Calculated properties

When VCrNi10 in C2/m is calculated with N12, the magnetization M is 0.15 Bohr magnetons per atom.
We ran HISS on Rh2AuTi3 in P4/mmm and found that its magnetization M is 0.44 Bohr magnetons per atom.
When MoCs2OBr5 in I4mm (+3% equibiaxial strain in (001), other strain components zero) is calculated with PBEsol+U, the magnetization M is 0.11 Bohr magnetons per atom.
We ran r2SCAN on MoHgInF6 in P312 and found that its magnetization M is 0.11 Bohr magnetons per atom.
We ran PBEsol on Al3Fe2Mn in P4/mmm (under 8 GPa pressure) and found that its magnetization M is 0.52 Bohr magnetons per atom.
We ran HSE12s on cesium hexafluoroosmate(V) in R-3m ([1-100]–[11-20] shear strain: +2.4%) and found that its magnetization M is 0.38 Bohr magnetons per atom.
When Mn4PdCo3 in Im-3m (in the Co3NiMn4 lattice) is calculated with r²SCAN+rVV10, the magnetization M is 2.14 Bohr magnetons per atom.
When PtMn3 in Pm-3m (+1% (110) biaxial strain) is calculated with PBEsol+SOC (remark: doubtful), the magnetization M is 0.48 Bohr magnetons per atom.
We ran mBEEF on nickel oxide in R-3m (-2% uniaxial deformation along [1-100]) and found that its magnetization M is 0.00 Bohr magnetons per atom.
When PdFe3C in Pm-3m is calculated with SCAN, the magnetization M is 1.74 Bohr magnetons per atom.
We ran LDA (VWN) on PtMn in P4/mmm (+0.75% biaxial strain in the (110) plane) and found that its magnetization M is 0.00 Bohr magnetons per atom.
We ran rVV10 on VSi2I6 in C2/m and found that its magnetization M is 0.33 Bohr magnetons per atom.
When Al2CrMn3B4 in Cm is calculated with PBEsol, the magnetization M is 0.04 Bohr magnetons per atom.
In the lab, MnLaSi (P4/nmm) shows a saturation moment per atom of 0.08 μB (PbFCl type). When MnLaSi in P4/nmm is calculated with r2SCAN (remark: doubtful: it relaxed to a cell whose proportions differ from the given one's by over 8%), the magnetization M is 1.26 Bohr magnetons per atom.
When vanadium disulfide in R3m is calculated with r²SCAN+rVV10, the magnetization M is 0.33 Bohr magnetons per atom.
We ran PBEsol+U on ZnMnP2O7 in C2 and found that its magnetization M is 0.45 Bohr magnetons per atom.